Calculated properties

1. HfBeB in P-6m2: optB86b-vdW magnetic moment 0.00 μ_B/atom
2. Mg1 N4 Sc3 in Pm-3m: r2SCAN meta-GGA ΔE_f -1.68 eV per atom
3. Ge2 Sn1 Te3 in P3m1: HSEsol ΔE_f -0.12 eV per atom
4. Bi5 O12 Rb11 in Cm: r2SCAN+rVV10 highest pure quadrupole resonance frequency of bismuth-209 419.9 MHz
5. N4 Ti6 Zn1 in Cmcm: r2SCAN meta-GGA elastic shear modulus 128 GPa, Young's modulus of elasticity 320 GPa
6. Sc1 Si2 Te6 Tl3 in P-31c, temperature: 600, bands: hse06, carriers: electrons, doping: 19: derived from AMSET without the carriers' screening of phonons (r2SCAN's bands fitted to HSE06's, with spin-orbit coupling), and from the phonons' Boltzmann equation (r2SCAN+rVV10) figure of merit zT at 600 K and optimal electron doping, with κ_l scaled from its 300 K value 1.04
7. Cs2 F1 H2 O6 P2 Sc1 in P-3m1: G0W0 with spin-orbit coupling theoretical E_gap 8.54 eV
8. MgSb2Se2S2 in C2/m: HSE06 hybrid DFT theoretical lowest direct bandgap 2.11 eV, theoretical E_gap with SO coupling 1.90 eV
9. vacancy-ordered double perovskite Cs2SnI6: HSE06 hybrid DFT theoretical E_gap 0.77 eV
10. Br5 Ca4 Sb1 in Cmmm: r2SCAN+rVV10 compression modulus 30 GPa
11. Sc3CoGa2Al9 in P4/mmm, (114) surface, no spin: r2SCAN meta-GGA γ_surf 1.44 J/m^2
12. Al1 As1 Si6 in P3m1: Boltzmann transport at a constant relaxation time (r2SCAN's bands fitted to HSE06's, with spin-orbit coupling) power factor S²σ at optimal electron doping at 300 K for a relaxation time of 10 fs 11.5 μW/(cm K²), maximum n-type power factor along the best axis at 300 K (τ = 10 fs) 17.3 μW/(cm K²), p-type power factor maximised over carrier concentration at 300 K for a 10 fs scattering time 5.1 μW/(cm K²), doping-optimized p-type power factor along the most favorable axis at 300 K for a 10 fs scattering time 8.0 μW/(cm K²), undoped Seebeck coefficient at 300 K -226 μV K⁻¹, inertial (conductivity) effective mass at 300 K with 10²⁰ electrons/cm³ 0.37 m0